## bare copper(111), reaction Ru(EtCp)2 → Ru(EtCp)* + EtCp* (Ru(EtCp)2 = bis(ethylcyclopentadienyl)ruthenium) at a full inhibitor layer of p-toluidine (bound by toluidine → C7H8N* + ½ H2; 4.0 per nm²), 10 Pa gas pressure, 1.48 nm² cell
transition-state theory on optB88-vdW//r2SCAN+rVV10 results
remark: not checked against measurements; a surface atom is drawn up, over an unknown barrier; from a constrained structure, not a true saddle; the final products' energy is unknown; the inhibitors move aside, over an unknown barrier; with estimated vibrations
log10(r_net / s⁻¹) per site at 150 °C, competing reactions neglected: -35.7
log10(r_net / s⁻¹) per site at 250 °C, competing reactions neglected: -29.0
log10(r_net / s⁻¹) per site at 350 °C, competing reactions neglected: -24.4

## a-HfO2 (6.7 OH/nm²), reaction [C4H4N]* + Hf(NMe2)4 → NMe2* + [C4H4N]Hf(NMe2)3 (Hf(NMe2)4 = tetrakis(dimethylamido)hafnium) at a full inhibitor layer of pyrrole (bound by pyrrole + OH* → C4H4N* + H2O; 3.3 per nm²), less one molecule per cell,, 10 Pa gas pressure, 1.19 nm² cell
transition-state theory on optB88-vdW//r2SCAN+rVV10 results
remark: not checked against measurements; from a constrained structure, not a true saddle; one patch of a glass that a learned potential made; the products lie above the transition state; with estimated vibrations
log10(r_net / s⁻¹) per site at 150 °C, competing reactions neglected: -0.1
log10(r_net / s⁻¹) per site at 250 °C, competing reactions neglected: -0.8
log10(r_net / s⁻¹) per site at 350 °C, competing reactions neglected: -1.6

## bare tungsten(110), reaction [C2H5S]* + Hf(NMe2)4 → NMe2* + [C2H5S]Hf(NMe2)3 (Hf(NMe2)4 = tetrakis(dimethylamido)hafnium) at a full inhibitor layer of diethyl disulfide (bound by Et2S2 → 2 C2H5S*; 2.7 per nm²), less one molecule per cell,, 10 Pa gas pressure, 1.48 nm² cell
transition-state theory on r2SCAN+rVV10 results
remark: not checked against measurements; an unconfirmed saddle; with estimated vibrations
log10(r_net / s⁻¹) per site at 150 °C, competing reactions neglected: -9.6
log10(r_net / s⁻¹) per site at 250 °C, competing reactions neglected: -7.2
log10(r_net / s⁻¹) per site at 350 °C, competing reactions neglected: -5.6

## amorphous SiO2 with 4.1 OH per nm², MoO2Cl2 adsorbed on a full inhibitor layer of phenol (bound by phenol + OH* → C6H5O* + H2O; 4.1 per nm²), less one molecule per cell,, 1.45 nm² cell
optB88-vdW//r2SCAN+rVV10 results
remark: not checked against measurements; one patch of a glass that a learned potential made; the slab has a lower form
molecular adsorption energy (negative if bound): -0.66 eV

## bare TiN(100), reaction MoO2Cl2 → MoO2Cl* + Cl* at a full inhibitor layer of hexafluoroacetylacetone (enol) (bound by Hhfac → C5HO2F6* + ½ H2; 2.8 per nm²), less one molecule per cell,, 1.78 nm² cell, gas at 10 Pa
transition-state theory on r2SCAN+rVV10 results
remark: not checked against measurements; its electronic state is in doubt; the product can fall back, so it assumes a further step that takes 1 s; with estimated vibrations
log10(r_net / s⁻¹) per site at 250 °C, competing reactions neglected: -3.9
log10(r_net / s⁻¹) per site at 400 °C, competing reactions neglected: -2.8
log10(r_net / s⁻¹) per site at 550 °C, competing reactions neglected: -2.1

## bare ruthenium(0001), bis(cyclopentadienyl)dimethylhafnium adsorbed on a full inhibitor layer of bis(dimethylamino)dimethylsilane (bound by SiMe2(NMe2)2 → SiC6H17N2* + ½ H2; 1.9 per nm²), in-plane cell area 1.57 nm²
r2SCAN+rVV10 results
shortest H(molecule)–H(inhibitor) distance: 2.19 Å
height of the precursor Hf atom above the topmost heavy atom of the undisturbed layer: 2.3 Å
net Bader charge on the adsorbed molecule: 0.00 e